Within HSEsol, Al2As2Ga2PSb (Cm, no. 8) (remark: doubtful: it includes the strain energy of another functional's geometry) is found to have a mixing enthalpy with respect to Cm Ga4PAs2Sb and Cm Al4PAs2Sb of 11.75 meV per atom.